VGe₂ (space group I4/mmm) by LDA -> cell volume per atom 14.0 Å³/atom
Hf₆Zn₄InPb (space group I4/mmm), +1% isotropic strain within the (001) plane by HSE -> cell volume per atom 19.7 Å³/atom
La₃Pd₄Hg₄ (space group Immm) by OFR2 -> cell volume per atom 22.7 Å³/atom
MnFe₁₁Ir₄ (space group Pm3̄m), -0.8% isotropic strain within the (001) plane by OFR2 -> cell volume per atom 12.3 Å³/atom